First-principles data

1. PtAu4Ag (Cmc21), neutral silver-on-platinum antisite, 36-atom host supercell, chemical potentials taken from the elemental phases: r²SCAN (remark: doubtful) ΔE_f -0.26 eV
2. SrCa2Ir (Cmcm), (001) surface, 4.6 Å film: r2SCAN+SOC vacuum work function 2.67 eV
3. Pt3O4 (platinum(II,IV) oxide) (Pm-3n), (111) face, thickness t = 8.1 Å: GGA-PBEsol surface formation energy 1.66 J m⁻²
4. Cs2MgCl4 (I4/mmm), (100) surface, 10.1 Å film: GGA-PBEsol electron affinity (EA) 1.41 eV
5. VCoSi (R-3m), neutral interstitial hydrogen atom, 24 atoms per supercell: GGA-PBEsol total spin magnetic moment of the cell 1 μ_B, largest on-site spin moment 0.144 μ_B
6. ScCo4Zn (F-43m), aluminum substituting for zinc, 1/4 substitution: r²SCAN electronic density of states near the Fermi level (within about 0.4 eV) 0.876 states/eV per atom, near-E_F spin polarization -51.88 %, total spin magnetic moment of the cell 23.73 μ_B, largest on-site spin moment 1.759 μ_B
7. Mg4ZrZn5 (110) (P4/mmm), thickness t = 9.1 Å: TASK electronic density of states near the Fermi level (within about 0.2 eV) 0.391 states/eV per atom
8. NbNi2, (001) film, about 11 Å thick (on the ordered crystal's own axes), with W for the outermost Nb: EV93 vacuum work function 4.37 eV